DFT results

r2SCAN run on Mg on Ga's site with added H near the interface of Si3N4 on the polar faces of GaN, 5.9 Å into the GaN from interface 1, the Ga face, (0001), of GaN against Si3N4 (remark: one site in one model; not checked against measurements) finished: binding energy of H referenced to interstitial H (4.9 Å into GaN), Fermi energy at the VBM of GaN, positive = bound = 0.24 eV, binding energy of H (positive for bound) referenced to the H interstitial 4.9 Å deep in GaN, E_F at midgap of GaN = 0.24 eV, E_b (positive = bound) vs. H_i at 4.9 Å depth in GaN, E_F = E_CBM of GaN = 0.24 eV